DFT results

LiCu3 (#25) by revTPSS → electronic DOS in a window of about ±0.2 eV centered on the Fermi energy 0.330 states/eV per atom
BaZn3In (I4mm) by r2SCAN → electronic DOS in a window of about ±0.2 eV centered on the Fermi energy 0.552 states/eV per atom
TiGaSi (Cmcm), at 12 GPa by r2SCAN → electronic DOS in a window of about ±0.2 eV centered on the Fermi energy 0.440 states/eV per atom
ScGa2 (#63) by optB86b-vdW → electronic DOS in a window of about ±0.2 eV centered on the Fermi energy 0.567 states/eV per atom
2H-vanadium disulfide by LDA (VWN) → electronic DOS in a window of about ±0.2 eV centered on the Fermi energy 0.938 states/eV per atom, spin polarisation of the electronic states near the Fermi level -10.88 %, highest spin magnetic moment among all atomic sites 0.262 μ_B
NiZnAl (Pmmm) by r2SCAN → electronic DOS in a window of about ±0.2 eV centered on the Fermi energy 0.358 states/eV per atom, mean carrier speed at the Fermi energy 7.294 10⁵ m/s
Ti5Te (#65) by WC → electronic DOS in a window of about ±0.2 eV centered on the Fermi energy 1.335 states/eV per atom
CaYSe2 (P4/mmm) by LDA → electronic DOS in a window of about ±0.2 eV centered on the Fermi energy 0.300 states/eV per atom, mean carrier speed at the Fermi energy 7.922 10⁵ m/s
Ge3SiC4 (#6) by r2SCAN → electronic DOS in a window of about ±0.2 eV centered on the Fermi energy 0.208 states/eV per atom
FeNi2Ge (#225) by PBEsol → electronic DOS in a window of about ±0.2 eV centered on the Fermi energy 0.834 states/eV per atom, mean carrier speed at the Fermi energy 3.332 10⁵ m/s, spin polarisation of the electronic states near the Fermi level -44.46 %, C11 188.7 GPa, C12 199.9 GPa, C44 103.7 GPa
CoAg5 (#65) by LDA (remark: not the ground state) → electronic DOS in a window of about ±0.2 eV centered on the Fermi energy 1.122 states/eV per atom, spin polarisation of the electronic states near the Fermi level -74.50 %, highest spin magnetic moment among all atomic sites 1.568 μ_B
VO2At (#63) by PBEsol → electronic DOS in a window of about ±0.2 eV centered on the Fermi energy 0.336 states/eV per atom, spin polarisation of the electronic states near the Fermi level 56.00 %, highest spin magnetic moment among all atomic sites 1.114 μ_B
B11 TiCu, -1.5% biaxial strain parallel to (110) by LDA → electronic DOS in a window of about ±0.2 eV centered on the Fermi energy 0.605 states/eV per atom, mean carrier speed at the Fermi energy 3.887 10⁵ m/s
BaCd3S4 (#123), at 2 GPa by PBEsol+D3(BJ) → electronic DOS in a window of about ±0.2 eV centered on the Fermi energy 0.225 states/eV per atom
LiCu2Si (Fm-3m), at 10 GPa by WC → electronic DOS in a window of about ±0.2 eV centered on the Fermi energy 0.209 states/eV per atom, mean carrier speed at the Fermi energy 11.02 10⁵ m/s
Ga2SbBi (#122) by r2SCAN → electronic DOS in a window of about ±0.2 eV centered on the Fermi energy 0.013 states/eV per atom
Nb5V2 (R-3m) by TM → electronic DOS in a window of about ±0.2 eV centered on the Fermi energy 1.533 states/eV per atom
Pt3Zn (Cmmm) by r2SCAN → electronic DOS in a window of about ±0.2 eV centered on the Fermi energy 0.672 states/eV per atom, mean carrier speed at the Fermi energy 5.400 10⁵ m/s, polarization-averaged intraband plasma energy 7.152 eV, (ρλ)_avg over directions 6.560 10⁻¹⁶ Ω m²
Mo3Rh2Co (#187), at 8 GPa by SCAN → electronic DOS in a window of about ±0.2 eV centered on the Fermi energy 0.882 states/eV per atom, spin polarisation of the electronic states near the Fermi level -7.16 %, highest spin magnetic moment among all atomic sites 1.059 μ_B
TaCuAl (#74) by r2SCAN → electronic DOS in a window of about ±0.2 eV centered on the Fermi energy 0.484 states/eV per atom
Cu2In (R3m), on the lattice of Ag2In by HSE06 → electronic DOS in a window of about ±0.2 eV centered on the Fermi energy 0.287 states/eV per atom
MgCrF6 (#148) by LDA → electronic DOS in a window of about ±0.2 eV centered on the Fermi energy 0.878 states/eV per atom, spin polarisation of the electronic states near the Fermi level 100 %, highest spin magnetic moment among all atomic sites 1.858 μ_B
ZnNi (#166) by vdW-DF-C09 → electronic DOS in a window of about ±0.2 eV centered on the Fermi energy 0.726 states/eV per atom
B2 VRu (Pm-3m), +4.5% uniaxial strain along [111] by LDA → electronic DOS in a window of about ±0.2 eV centered on the Fermi energy 1.606 states/eV per atom, mean carrier speed at the Fermi energy 3.025 10⁵ m/s, energy difference ΔE with respect to the unstrained lattice 20.86 meV per atom, axial stress under uniaxial loading (tensile positive) 11.65 GPa
Mg2ScWS3O3 (#1) by OFR2 (remark: doubtful: a missing or small moment may come from starting with too little spin, or none) → electronic DOS in a window of about ±0.2 eV centered on the Fermi energy 0.330 states/eV per atom
Rh5Ni (#123), uniaxial strain ∥ [001]: +1% by r2SCAN → electronic DOS in a window of about ±0.2 eV centered on the Fermi energy 1.364 states/eV per atom, energy difference ΔE with respect to the unstrained lattice 1.138 meV per atom, axial stress under uniaxial loading (tensile positive) 2.522 GPa
Ta2Ti2C3 (#160) by optPBE-vdW → electronic DOS in a window of about ±0.2 eV centered on the Fermi energy 0.478 states/eV per atom
NbTaW2Si2 (Fmm2), on the lattice of HfTaW2Si2 by r²SCAN+SOC → electronic DOS in a window of about ±0.2 eV centered on the Fermi energy 0.710 states/eV per atom
Pt4Si3Ge (#6) by PBEsol → electronic DOS in a window of about ±0.2 eV centered on the Fermi energy 0.231 states/eV per atom
VMo (#221) by optB88-vdW → electronic DOS in a window of about ±0.2 eV centered on the Fermi energy 0.685 states/eV per atom, mean carrier speed at the Fermi energy 6.749 10⁵ m/s
TaGe (#109), in the TaP lattice by HISS → electronic DOS in a window of about ±0.2 eV centered on the Fermi energy 0.579 states/eV per atom, mean carrier speed at the Fermi energy 3.118 10⁵ m/s
TaSe2 (tantalum diselenide) (#166), sheared by +2.25% between the [1-100] and [11-20] axes by SOGGA → electronic DOS in a window of about ±0.2 eV centered on the Fermi energy 0.555 states/eV per atom, mean carrier speed at the Fermi energy 4.926 10⁵ m/s